Calculated properties

Os4AlSi3 (P4/mmm) by DFT (r2SCAN) → root-mean-square Fermi velocity 7.73 10⁵ m/s, plasma frequency along a 6.19 eV, plasma frequency along b 6.19 eV, plasma frequency along c 5.52 eV
CuPd3Mg4 (321) (Im-3m, #229) by DFT (r2SCAN) → surface energy 1.30 J/m2
Al2Ga2Os4Ge3 (001) (P-4c2, #116) by DFT (r2SCAN) → work function 4.46 eV
Ti4AlC3 (P63/mmc) by DFT-PBEsol → resistivity at 300 K 16.6 μΩ cm
Ti2SiC MAX phase (10-12) by DFT (r2SCAN) → surface energy 2.41 J/m2
Mo(PO4)N (P4/n) by r²SCAN+rVV10 → magnetic moment 0.00 μB/atom
AlPd3Ca3 (Cmcm, #63) by DFT (r2SCAN) → shear modulus 24.6 GPa, Young's modulus 65.2 GPa
AgBe2AlO4 (P-3m1) by DFT (r2SCAN) → volume 8.7 Å³/atom
Mo2CuLiN4 (R3m, #160) by r²SCAN+rVV10 → density 6.73 g/cm³, energy above competing phases 200 meV/atom, cohesive energy 5.06 eV/atom, states at Fermi level 0.45 per eV per atom
Ag3Ba6TlTe14 (P6_3/mcm, #193) by r²SCAN+rVV10 → density 6.31 g/cm³, energy above competing phases -22 meV/atom, cohesive energy 3.66 eV/atom
Bi2HgAgBa3K (101) (Pmm2, #25) by r²SCAN+rVV10 → surface energy 0.47 J/m2
Al5Ni4Mn7 (P4mm, #99) by DFT (r2SCAN) → volume 12.8 Å³/atom